Calculations on TiRu3CN3 [P3m1, #156] with r²SCAN yield a mass density of 8.202 g cm⁻³, an average nearest-neighbor distance of 2.011 Å, a lattice constant a of 3.016 Å, a cell parameter along the c axis of 10.41 Å and a mean bond length between the Ru site and its 6 nearest neighbours of 2.207 Å. With r²SCAN, we obtain for Pd3In2 [Fddd, #70] a mass density of 10.37 g cm⁻³, an average nearest-neighbor distance of 2.708 Å, a lattice constant a of 3.004 Å, a lattice parameter b of 9.366 Å, a cell parameter along the c axis of 25.00 Å and a mean bond length between the Pd site and its 8 nearest neighbours of 2.814 Å. With r2SCAN+D3(BJ), we obtain for C6H6ClN [P21/m, #11] a mass density of 1.424 g cm⁻³, an average nearest-neighbor distance of 1.188 Å, a lattice constant a of 6.069 Å, a lattice parameter b of 6.371 Å, a cell parameter along the c axis of 7.724 Å and a conventional unit cell angle β of 95.22 degrees. With GGA-PBEsol, we obtain for ordered In0.5Al0.5P0.25Sb0.75 [P4mm, #99] a mass density of 5.819 g cm⁻³, an average nearest-neighbor distance of 2.692 Å, a lattice constant a of 4.037 Å, a cell parameter along the c axis of 11.90 Å and a d_avg (Al site to first-shell neighbours) of 2.802 Å. With r2SCAN+rVV10, we obtain for TiSnSe4 [Imm2, #44] a mass density of 5.311 g cm⁻³, an average nearest-neighbor distance of 2.536 Å, a lattice constant a of 3.643 Å, a lattice parameter b of 5.543 Å, a cell parameter along the c axis of 14.94 Å and a mean bond length between the Ti site and its 8 nearest neighbours of 2.702 Å. Calculations on NaAgIn2Se4 [Ama2] with GGA-PBEsol yield a mass density of 4.901 g cm⁻³, an average nearest-neighbor distance of 2.582 Å, a lattice constant a of 8.572 Å, a lattice parameter b of 8.834 Å and a cell parameter along the c axis of 12.11 Å. Calculations on Pd2AgSn [P4/mmm, #123] with GGA-PBEsol yield a mass density of 11.15 g cm⁻³, an average nearest-neighbor distance of 2.809 Å, a lattice constant a of 4.166 Å, a cell parameter along the c axis of 3.769 Å and a mean bond length between the Ag site and its 12 nearest neighbours of 2.855 Å. Calculations on La2ScAlSe6 [Fm-3m] with r²SCAN yield a mass density of 5.462 g cm⁻³, an average nearest-neighbor distance of 2.668 Å, a lattice constant a of 10.01 Å and a mean bond length between the Sc site and its 6 nearest neighbours of 2.568 Å.